Calculated properties

- amorphous InGaZnO4 of low density (5.53 g/cm³), O atom (bonded to 2 In and 1 Ga; 3.90 Å from the defect) at interstitial H (charge -1; as a hydroxyl; nearest metals Ga at 2.4 Å, In at 2.8 Å, In at 2.8 Å, Ga at 2.9 Å and Zn at 2.9 Å): r2SCAN (remark: not checked against measurements; a learned potential made the glass; it may ionize in a larger cell; metals trap two of the electrons, and in HSE06 such forms are almost never as stable as charge +1; includes a lasting rearrangement of the glass; without the cell's charged background, about 0.2 eV higher per unit of positive charge; with the core hole its sign may differ) initial-state contribution to the O 1s binding energy shift from the average over O atoms in the defect-free film -0.27 eV, defect-induced initial-state shift in the O 1s binding energy of the same atom 0.06 eV
- alpha-quartz silica, point defect Na(Si), best-case growth conditions for incorporation, μ_Na = -2.66 eV and μ_Si = -6.86 eV with the elemental standard states as zero: r2SCAN with HSE06 band edges + a polaron self-interaction correction (remark: not converged with the cell's size; not checked against measurements) defect formation energy at the valence band maximum (q = -2) 13.77 eV, energy of defect formation with the Fermi level at the gap centre 5.98 eV
- elementary step Ru(C2H5)(CO)* + * → Ru(C2H5)* + CO* on Ru(10-11): rev-vdW-DF2 (remark: this method puts whole depositions too far uphill) reaction energy with each species adsorbed separately -0.28 eV
- MoOI3 adsorbed on the Mo(321) surface: detailed balance with unit sticking on RPBE//rev-vdW-DF2 (remark: the same calculation in rev-vdW-DF2 missed its lab check on binding energies; a pose with a barely broken bond is lower; some starts fell apart, so it may be short-lived) log10(kd/s⁻¹) for desorption at 200 °C -35.6, log10(kd/s⁻¹) for desorption at 300 °C -26.1, log10(kd/s⁻¹) for desorption at 400 °C -19.4
- (-111)-oriented monoclinic HfO2 after surface hydroxylation (2.3 × 10¹⁴ terminal and 2.3 × 10¹⁴ bridging OH groups/cm²), surface O atom (bonded to H and 3 Hf; 1.1 Å below the adsorbate-free surface's top heavy atom) beside intact adsorbed acetylacetone (enol), surface coverage 0.76 nm⁻²: PBEsol ΔSCF on r2SCAN+rVV10 geometries (remark: its lab check passed, but had no case like this; at best metastable, as a reacted form is lower; a bond of the surface opens) O 1s core-level binding energy (CLBE, from the surface's pre-adsorption vacuum level, aligned to one measured peak) 537.34 eV, O 1s binding energy shift relative to the substrate peak 2.00 eV
- a-Al2O3 with a surface OH coverage of 7.2 per nm², reaction O-H* + MoCp2H2 → O-MoH2(C5H5)* + CpH (MoCp2H2 = bis(cyclopentadienyl)dihydridomolybdenum) at a full inhibitor layer of bis(dimethylamino)dimethylsilane (bound by SiMe2(NMe2)2 + H* → SiC4H12N* + C2H7N; 1.8 per nm²), 1.11 nm² surface unit cell: optB88-vdW//r2SCAN+rVV10 (remark: not checked against measurements; one patch of a glass that a learned potential made; the slab has a lower form) ETS relative to the separated reactants 1.69 eV, energy barrier with respect to the adsorbed state 2.47 eV, increase in TS energy caused by the inhibitor, relative to the uninhibited surface, each at its best site 1.37 eV, ΔE, separated reactants → adsorbed products 0.76 eV, E(separated products) − E(separated reactants) 1.07 eV
- clean strained Si(001)-(2×1), ε∥ = +1.5%, reaction PH3(g) → PH2* + H* (dissociative adsorption) at the two atoms of one dimer (bare Si and bare Si), surface cell area 2.44 nm²: r2SCAN+rVV10 zero-point vibrational contribution to the activation energy out of the adsorbed precursor state -0.10 eV, difference in zero-point energy between the transition state and the separated reactants 0.00 eV, change in zero-point energy on adsorption, before reaction 0.10 eV, zero-point correction to ΔE_rxn, from the separated reactants to the product 0.06 eV